Simulation summary

RPBE on r²SCAN geometries run on TaN (P-62m), Ru migration by the interstitial mechanism (remark: not checked against measurements; may not be converged with the cell's size) finished: formation energy of the highest transition state for Ru migration, referenced to bulk Ru = 9.70 eV
r2SCAN run on ZrB2 (P6/mmm), V migration by the interstitial mechanism (remark: not checked against measurements; may not be converged with the cell's size) finished: formation energy of the highest transition state for V migration, referenced to bulk V = 11.06 eV